DFT results

Cu(Sc) Σ11 (113)/[1-10] symmetric tilt grain boundary, fcc Cu host with Sc at the boundary, solute concentration at the boundary of 1 atom/0.85 nm² / r2SCAN (remark: not checked against measurements) / free surface segregation energy E_seg (bulk Cu substitutional reference, most stable site on either fracture surface, exothermic negative) -0.59 eV
trigonal Te [P3121], interstitial C / DD-RSH-CAM / d_min(C–Te), q = +2 2.05 Å / d_min(C–Te), q = +1 2.05 Å / d_min(C–Te), q = 0 2.05 Å / d_min(C–Te), q = -1 2.04 Å
a-Si2N2O with NH2, OH and NH surface densities of 1.7, 3.4 and 3.4 nm⁻², SiCl4 adsorbed, cell footprint 1.18 nm² / transition-state theory on ωB97M-V//r2SCAN+rVV10 (remark: not checked against measurements; one patch of a glass that a learned potential made; the slab has a lower form) / activation energy of non-dissociative desorption at 250 °C (Arrhenius) 0.38 eV / decadic logarithm of the molecular desorption rate constant in s⁻¹ at 150 °C 11.1 / decadic logarithm of the molecular desorption rate constant in s⁻¹ at 250 °C 12.0 / decadic logarithm of the molecular desorption rate constant in s⁻¹ at 350 °C 12.6 / decadic logarithm of the molecular desorption rate constant in s⁻¹ at 450 °C 12.9
gaseous C2H6, name: ethane / binary-encounter-Bethe (BEB) theory on Hartree-Fock orbitals with an ωB97M-V threshold (remark: not checked against measurements) / total cross section for ionization by electron impact at 15 eV 0.518 Å² / total cross section for ionization by electron impact at 20 eV 1.91 Å² / total cross section for ionization by electron impact at 30 eV 4.01 Å² / total cross section for ionization by electron impact at 50 eV 5.76 Å² / total cross section for ionization by electron impact at 70 eV 6.12 Å² / total cross section for ionization by electron impact at 100 eV 5.95 Å²
gas-phase reaction MoO2Br2 + SiH4 → MoO2HBr + SiH3Br / r2SCAN-D4//PBE0-D3(BJ) (remark: not checked against measurements) / reaction enthalpy at 298 K 66.5 kJ/mol
splitting of SiClCH3* into CH3* and SiCl* on the C54-TiSi2(111) surface with silicon as the outermost layer / r2SCAN+rVV10//rev-vdW-DF2 (remark: the same calculation in rev-vdW-DF2 missed its lab check) / energy barrier for the surface reaction from the adsorbed initial state 1.39 eV
interstitial H at the metastable form of the coincidence interface of Si-terminated NiSi2(111) with O-terminated α-quartz SiO2(0001), most stable interstitial site, one solute atom per 0.88 nm², matched at 7:4 surface cells, rotated by 19.1°, SiO2 strained by 2.4% and 2.4% / r2SCAN (remark: not checked against measurements; an idealized interface, with no sites tried inside the SiO2; the partner has distorted; the clean interface may be only metastable) / solute segregation energy from a bulk interstitial position in NiSi2 (negative for binding) -2.04 eV
amorphous InGaZnO4 (cooled at 3 K/ps), O atom (bonded to 1 In, 1 Ga and 1 Zn at 1.83 to 2.10 Å), defect-free, quenched sample 8 / r2SCAN (remark: such values missed their lab check; a learned potential made the glass) / ¹⁷O C_Q 5.46 MHz / asymmetry η_Q of the quadrupole coupling tensor 0.44
added hydrogen atom in amorphous W2N, single supercell, highest TS on the easiest percolation path, d(W) = 1.77, 1.83, 1.86 Å, w/o ZPE / r2SCAN (remark: not checked against measurements; for H in metallic glasses such barriers are mostly above the measured ones; a learned potential made the glass) / activation energy for permeation per atom relative to H2 gas 1.06 eV
amorphous Ga-Zn oxide (Ga:Zn = 1:5), Zn atom (bonded to 4 O; 4.00 Å from the defect) at an O vacancy holding one H (charge +1; as H on metal; the missing O was bonded to 1 Ga and 3 Zn; nearest metals Zn at 1.5 Å, Zn at 2.1 Å, Zn at 2.1 Å, Ga at 2.4 Å and Zn at 3.4 Å) / HSE06 on r2SCAN geometries (remark: such values missed their lab check; a learned potential made the glass) / ⁶⁷Zn quadrupolar coupling constant C_Q 30.7 MHz
surface reaction Mo(NH3)Br2(ads) → MoBr2(ads) + NH3(ads) on Mo/N-terminated β-Mo2N(001) / harmonic transition-state theory on RPBE//rev-vdW-DF2 / log10 k_fwd (s⁻¹) at 200 °C 3.6 / log10 k_fwd (s⁻¹) at 300 °C 5.3 / log10 k_fwd (s⁻¹) at 400 °C 6.5
elementary step SiCl4* + * → SiCl3* + Cl* on Ru(0001) / harmonic transition-state theory on rev-vdW-DF2 (remark: this method missed its lab check on barriers) / log10 k_fwd (s⁻¹) at 200 °C 10.2 / log10 k_fwd (s⁻¹) at 300 °C 10.7 / log10 k_fwd (s⁻¹) at 400 °C 11.1 / log10(k_rev/s⁻¹) at 300 °C, per site at unit coverages -10.5 / base-10 logarithm of the reactive sticking coefficient at 300 °C -0.4
amorphous mixed oxide of indium, gallium and zinc in the atomic proportions 1:1:4, Zn atom (bonded to 4 O; 3.18 Å from the defect) at interstitial H (charge -1; as H on metal; nearest metals Zn at 1.7 Å, In at 1.9 Å, Zn at 2.5 Å, In at 2.9 Å and Zn at 3.2 Å) / HSE06 on r2SCAN geometries (remark: such values missed their lab check; a learned potential made the glass; usually not the lowest form at this charge) / ⁶⁷Zn quadrupolar coupling constant C_Q 21.4 MHz
an adlayer of atomic I on Si-terminated tetragonal WSi2(112), 1.24 nm² cell / rev-vdW-DF2 (remark: not checked against measurements; the surface itself rearranges) / average formation energy per adsorbate at a coverage of 5.6 nm⁻², relative to gas-phase I2 -1.41 eV / average formation energy per adsorbate at a coverage of 6.4 nm⁻², relative to gas-phase I2 -1.29 eV / average formation energy per adsorbate at a coverage of 7.2 nm⁻², relative to gas-phase I2 -1.20 eV / average formation energy per adsorbate at a coverage of 8.0 nm⁻², relative to gas-phase I2 -1.08 eV / average formation energy per adsorbate at a coverage of 8.8 nm⁻², relative to gas-phase I2 -0.89 eV / average formation energy per adsorbate at a coverage of 9.6 nm⁻², relative to gas-phase I2 -0.73 eV
Ni(CO)3 adsorbed at the Ni-terminated (100) face of δ-Ni2Si, with axes b < a < c / RPBE//rev-vdW-DF2 (remark: the same calculation in rev-vdW-DF2 missed its lab check) / ΔE_f [Ni(s), CH4(g), H2O(g), H2(g) reference] 4.37 eV
Ti in place of one Rh atom 1.8 Å below the Rh(100) surface / r2SCAN+rVV10 on rescaled rev-vdW-DF2 geometries (remark: the same calculation in rev-vdW-DF2 missed its lab check on pure metals) / formation energy of substitutional Ti on the Rh site (referenced to the elemental solids) -2.86 eV / ΔE_seg (this site minus the equivalent site at 3.7 Å depth) -0.51 eV
alpha-quartz SiO2, (B(Si)–Ga(Si)) defect complex, charge -1, spin 1/2, about C1 symmetry, nucleus: O with 1 B at 1.44 Å and 1 Si at 1.60 Å, 2.3 Å from the atom with the most spin / HSE06 / PAW-sphere p spin population of the atom 0.061 electrons
an extra Mo atom in amorphous La2O3, Fermi level at mid-gap / PBEsol on r2SCAN geometries (remark: not checked against measurements; a learned potential made the glass; this method may prefer other sites) / most stable charge state 5 e
monoclinic HfO2 [P21/c], interstitial H next to interstitial O, charge +1, at a 3-fold site of O, C1 symmetry, local vibrational mode: the 3rd highest of 4, mainly a stretch of O-O / HSE06 at r2SCAN's lattice (remark: its lab check passed, but had no case like this) / harmonic frequency 984 cm^-1
amorphous mixed oxide of indium, gallium and zinc in the atomic proportions 2:2:1, O atom (bonded to 3 In; 2.17 Å from the defect) at interstitial H (charge +1; as a hydroxyl; nearest metals Zn at 2.3 Å, In at 2.5 Å, Zn at 2.6 Å, In at 2.6 Å and In at 2.8 Å) / HSE06 on r2SCAN geometries (remark: such values missed their lab check; a learned potential made the glass) / ¹⁷O C_Q 5.42 MHz
Hf in place of one Mo atom 1.7 Å below the Si-terminated hexagonal MoSi2(10-11) surface / RPBE on rescaled rev-vdW-DF2 geometries (remark: the same calculation in rev-vdW-DF2 missed its lab check on pure metals) / formation energy of substitutional Hf on the Mo site (referenced to the elemental solids) -0.28 eV / ΔE_seg (this site minus the equivalent site at 4.6 Å depth) -0.59 eV
defect-pyrochlore KTaO3, stress-free / PBEsol (remark: not checked against measurements; the defect-pyrochlore cell's phonons weren't tested) / energy relative to perovskite 220.4 meV per formula unit
neutral C atom interacting with a neutral Te atom in vacuum, lowest electronic state found, unrestricted calculation / scalar-relativistic r2SCAN / number of spin-up minus spin-down electrons with the atoms 1.6 Å apart 0.00 / number of spin-up minus spin-down electrons with the atoms 1.8 Å apart 0.00
wurtzite GaN with Mg on 8.33% of the cation sites and Si on 8.33% of the cation sites, (0001) film at -2% biaxial strain, one quasi-random Ga40Mg4Si4N48 cell, single domain / LDA (remark: not checked against measurements) / piezoelectric coefficient e33 0.62 C m⁻² / piezoelectric coefficient e31 -0.67 C m⁻² / piezoelectric coefficient e15 -0.45 C m⁻² / clamped-film piezoelectric coefficient e31,f -0.83 C m⁻²
surface reaction Zn(C2H5)(ads) + H(ads) → Zn(ads) + C2H6(ads) on Co(0001) / harmonic transition-state theory on r2SCAN+rVV10//rev-vdW-DF2 (remark: the same calculation in rev-vdW-DF2 missed its lab check on barriers) / log10 k_fwd (s⁻¹ per site, unit coverages) at 200 °C -3.7 / log10 k_fwd (s⁻¹ per site, unit coverages) at 300 °C -0.7 / log10 k_fwd (s⁻¹ per site, unit coverages) at 400 °C 1.3 / log10(k_rev/s⁻¹) at 300 °C, per site at unit coverages 0.0
elementary step NO* → N* + O* on the Ru/Si-terminated (110) surface of RuSi in the CsCl structure / harmonic transition-state theory on r2SCAN+rVV10//rev-vdW-DF2 (remark: the same calculation in rev-vdW-DF2 missed its lab check on barriers) / log10 k_fwd (s⁻¹) at 200 °C 7.1 / log10 k_fwd (s⁻¹) at 300 °C 7.9 / log10 k_fwd (s⁻¹) at 400 °C 8.5 / log10(k_rev/s⁻¹) at 300 °C, per site at unit coverages -8.7
interstitial Ga atom located within the sheet of suspended monolayer GaTe / dielectric-dependent range-separated hybrid r2SCAN (remark: such values missed their lab check) / E(+1/-1) - E_VBM 1.73 eV / E_CBM - E(+1/-1) 1.10 eV / position of the +1/-1 defect transition level relative to E_vac -4.35 eV
hydroxylated monoclinic ZrO2(-111), with 4.5 bridging OH per nm², reaction O-H* + Hf(NMe2)4 → O-Hf(NMe2)3* + HNMe2 (Hf(NMe2)4 = tetrakis(dimethylamido)hafnium) at a full inhibitor layer of butanal (bound by butanal + H* → C4H9O*; 3.0 per nm²), less one molecule per cell,, 1.33 nm² cell / rev-vdW-DF2//r2SCAN+rVV10 (remark: not checked against measurements) / energy change of reaction from isolated reactants to adsorbed products -1.44 eV
reaction [Cu(H2O)4]⁺ + C5H7NO4²⁻ ⇌ [Cu(C5H7NO4)(H2O)]⁻ + 3 H2O in aqueous solution, ligand, in any protonation state: L-glutamate / DLPNO-CCSD(T)/CBS//B3LYP-D4 plus ωB97M-V/SMD solvation with no outer waters (remark: the same calculation in ωB97M-V/SMD missed its lab check; the method's mean absolute error on like measurements is 9.5 log units) / log10 K_assoc at T = 25 °C 15.7
the reaction Al(CH3CH(CH2)CH3)2Cl* → Al(CH3CH(CH2)CH3)2* + Cl* on Al-terminated RuAl(100) / harmonic transition-state theory on rev-vdW-DF2 (remark: this method missed its lab check on barriers) / log10 k_fwd (s⁻¹) at 200 °C 7.9 / log10 k_fwd (s⁻¹) at 300 °C 8.8 / log10 k_fwd (s⁻¹) at 400 °C 9.4 / log10(k_rev/s⁻¹) at 300 °C, per site at unit coverages 12.1 / base-10 logarithm of the reactive sticking coefficient at 300 °C 0.0
O in place of one Al atom 4.3 Å below the Al/Rh-terminated RhAl(110) surface, O relaxes off the site / RPBE on rescaled rev-vdW-DF2 geometries (remark: the same calculation in rev-vdW-DF2 missed its lab check on pure metals) / incorporation energy of O in place of Al (vs. gaseous H2O less H2 for O, crystalline Al for the removed atom) 5.50 eV
XeF2 adsorbed on β-Si3N4(0001) with 6.0 NH2 and 6.0 NH per nm², coverage 0.67 per nm², reacted: split into Xe (unbound), F (unbound) and F (on Si), 2 Xe-F bonds opened / r2SCAN+rVV10 / summed Bader charge over the original adsorbate atoms -1.72 e / adsorption-induced vacuum level shift 1.01 eV